{"compound": "the aqueous cleavage of the Si-Si bond of Si(OH)-Si across the dimer of a nine-atom cage cut from Si(100) and capped with H (a cluster model of silicon) by HF2⁻", "system": "3 further explicit waters, etchant at 1 mol/L, associative path", "method": "r2SCAN-D4/SMD//B3LYP-D4", "remark": "this method missed its lab check; the change with temperature is unreliable", "common logarithm of the transition-state theory (TST) rate per bond per second in 1 molar etchant at 80 °C": 4.9}
{"compound": "neutral aqueous hydrolysis of Si(OSiH₃)₂F–OSiH₃ (a cluster mimicking SiO₂) at the Si–O bond", "system": "3 further explicit waters, in pure water, associative path", "method": "PBE0-D3(BJ)/SMD//B3LYP-D4", "remark": "this method missed its lab check; the change with temperature is unreliable", "decadic logarithm of the Eyring–Polanyi rate per bond in s⁻¹ at 80 °C in neat water": 2.0, "decadic logarithm of the Eyring–Polanyi rate per bond in s⁻¹ at 160 °C in neat water": 2.2}
{"compound": "aqueous-phase scission of the tin–oxygen bond in Sn(OH)₂F-OSn(OH)₃ (a molecular model for SnO₂) by the OH⁻ ion", "system": "3 further explicit waters, etchant at 1 mol/L, hydrolysis", "method": "r2SCAN-D4/SMD//B3LYP-D4", "remark": "this method missed its lab check; the change with temperature is unreliable; the metal has fewer neighbors than in many solids, so may react far more easily than its film; the metal may hold too few waters; ωB97M-V's barriers on metals are below measured ones; forms with a further bridge, which can be much lower, were left out", "common logarithm of the transition-state theory (TST) rate per bond per second in 1 molar etchant at 80 °C": 6.1}
{"compound": "Ge–Sn bond cleavage in GeH₂(OH)-SnH₃ (a cluster model of GeSn) by F⁻ in aqueous solution", "system": "3 further explicit waters, etchant at 1 mol/L, direct path with no adduct", "method": "PBE0-D3(BJ)/SMD//B3LYP-D4", "remark": "this method missed its lab check; the change with temperature is unreliable", "common logarithm of the transition-state theory (TST) rate per bond per second in 1 molar etchant at 80 °C": -8.0}
{"compound": "Ge-Ge bond cleavage by HF in the germanium cluster model Ge(GeH₃)(OH)₂-GeH₃ in water", "system": "3 further explicit waters, etchant at 1 mol/L, associative path", "method": "r2SCAN-D4/SMD//B3LYP-D4", "remark": "this method missed its lab check; the change with temperature is unreliable; ωB97M-V's barriers for Ge and SiGe are far above those from measured etch rates", "common logarithm of the transition-state theory (TST) rate per bond per second in 1 molar etchant at 80 °C": -6.6}
{"compound": "the aqueous cleavage of the Nb-N bond of NbO(OH)2-NHNbO(OH)2 (a cluster model of the oxidised surface of a nitride of Nb) by H2O2 (keeping its O-O bond)", "system": "3 further explicit waters, etchant at 1 mol/L, a path on which the metal first binds the new group", "method": "r2SCAN-D4/SMD//B3LYP-D4", "remark": "this method missed its lab check; the change with temperature is unreliable; rough, as its top isn't a saddle; the metal has fewer neighbors than in many solids, so may react far more easily than its film; the metal may hold too few waters; ωB97M-V's barriers on metals are below measured ones; forms with a further bridge, which can be much lower, were left out", "common logarithm of the transition-state theory (TST) rate per bond per second in 1 molar etchant at 80 °C": 6.8}
{"compound": "HF-induced Ge-Ge cleavage of the SiGe model cluster Ge(SiH₃)₂(OH)-GeH₃ in water", "system": "3 further explicit waters, etchant at 1 mol/L, direct path with no adduct", "method": "r2SCAN-D4/SMD//B3LYP-D4", "remark": "this method missed its lab check; the change with temperature is unreliable; ωB97M-V's barriers for Ge and SiGe are far above those from measured etch rates", "common logarithm of the transition-state theory (TST) rate per bond per second in 1 molar etchant at 80 °C": -8.1}
{"compound": "solution-phase Si-Si bond oxidation of Si(SiH₃)₂(OH)-SiH₃ (Si cluster model, oxidizer: H₂SO₅, solvent: water)", "system": "3 further explicit waters, etchant at 1 mol/L, its parts already together, multistep oxidation", "method": "PBE0-D3(BJ)/SMD//B3LYP-D4", "remark": "this method missed its lab check; the change with temperature is unreliable", "decadic logarithm of the Eyring–Polanyi rate per bond in s⁻¹ at 80 °C with the pre-formed etchant complex at 1 mol dm⁻³": -1.3, "decadic logarithm of the Eyring–Polanyi rate per bond in s⁻¹ at 130 °C with the pre-formed etchant complex at 1 mol dm⁻³": -0.7}